1. TaW2MoP4 (P-6m2): HSE06 density of states N(E) averaged over approximately EF ± 0.4 eV 0.319 states/eV per atom
2. Zn3Au4Pd2Mg3 (Imm2): r2SCAN density of states N(E) averaged over approximately EF ± 0.4 eV 0.279 states/eV per atom, arithmetic mean of the Voigt and Reuss shear moduli 25.85 GPa, Young's modulus (Voigt–Reuss–Hill average) 72.25 GPa, largest normal-mode wavenumber at the simulation cell's Brillouin-zone center 274.6 cm-1, polycrystalline Poisson's ratio ν (Hill average) 0.397, polycrystalline P-wave velocity 3.700 km s⁻¹
3. VNbTi2Si4 (Pmmm), Pb atom occupying a Ti lattice site (next to 4 Nb and 8 Si), 12.5% Pb: LDA density of states N(E) averaged over approximately EF ± 0.4 eV 0.560 states/eV per atom
4. Ni3Si4 (R-3m), Al atom occupying a Si lattice site (6-fold site), 1 in 16: PBEsol density of states N(E) averaged over approximately EF ± 0.4 eV 0.319 states/eV per atom
5. Ta2LaBa3O9 (P-3m1), Ti atom occupying a Ta lattice site, 1 in 6: PBEsol density of states N(E) averaged over approximately EF ± 0.4 eV 0.205 states/eV per atom
6. Rh3W (P63/mmc), Y atom occupying a Rh lattice site, 1 in 18: PBEsol density of states N(E) averaged over approximately EF ± 0.4 eV 0.764 states/eV per atom
7. Hf8C4N3 (C2/m): r²SCAN+SOC density of states N(E) averaged over approximately EF ± 0.4 eV 0.229 states/eV per atom
8. Sc4C2Bi (R-3m), W atom occupying a Sc lattice site (site 2 of 2), 6.25% W: vdW-DF-C09 density of states N(E) averaged over approximately EF ± 0.4 eV 0.630 states/eV per atom
9. CuPd2Zr (Pmmn): HSE06 density of states N(E) averaged over approximately EF ± 0.4 eV 0.334 states/eV per atom
10. Cu4YAs2 (P42/mnm): r2SCAN density of states N(E) averaged over approximately EF ± 0.4 eV 0.246 states/eV per atom
11. Zr2Nb2CN (P4mm), Hf substituting for Zr (next to 1 N), 12.5% Hf: MS-B86bl density of states N(E) averaged over approximately EF ± 0.4 eV 0.665 states/eV per atom
12. AuIr2LuY2Mg3 (Amm2): PBEsol density of states N(E) averaged over approximately EF ± 0.4 eV 0.599 states/eV per atom, Mg3Y3Ir2Au–Mg3Lu3Ir2Au mixing energy (P-62m endmembers as reference) 0.513 meV/atom